DFT results

crystal	space group	system	functional	remark	result
Hf$_4$CuAl	P4/mmm, No. 123	cell parameters taken from Ti$_4$CuAl	DFT-LDA	-	density of states within about 0.2 eV of the Fermi level 0.667 states/eV per atom
Ca$_5$Au$_4$Mg	P4/mmm, No. 123	-2.4% uniaxial strain parallel to [001]	GGA-PBEsol	-	uniaxial stress, positive in tension -0.907 GPa
Mn$_4$Ru$_8$SbAs$_3$	Pm$\bar{3}$m, No. 221	-	GGA-PBEsol	-	lattice constant a 6.012 Å; density 10.51 g/cm³; mean distance to the nearest neighbour 2.573 Å; shortest distance from Ru to its first shell of neighbours 2.543 Å; longest distance from Ru to its first shell of neighbours 3.075 Å
RuPd$_2$Pt$_6$	Immm, No. 71	-	r²SCAN	doubtful: the run may have ended in a false, metastable or unconverged electronic or spin state	density of states within about 0.2 eV of the Fermi level 1.858 states/eV per atom; largest spin moment on one atom 0.000 μB
PtNb$_2$S$_4$Se$_2$	C2/m, No. 12	ε$_{biax}$ = +2.4% in the (010) plane	r2SCAN+D3(BJ)	-	longest distance from S to its first shell of neighbours 2.635 Å; strain normal to the (010) plane -0.565 %
FeIr$_3$	I4/mmm, No. 139	-	TM	-	density of states within about 0.2 eV of the Fermi level 0.892 states/eV per atom; mean Fermi velocity 3.920 10⁵ m/s; spin polarisation near the Fermi level 9.63 %; largest spin moment on one atom 2.774 μB
SnS2	-	sheet, -1.2% biaxial strain in its plane	DFT-LDA	-	mean electron effective mass 0.35 electron masses
C$_{21}$H$_{12}$OSe$_2$	P2/c, No. 13	-	BEEF-vdW	-	formation energy 0.0 eV per atom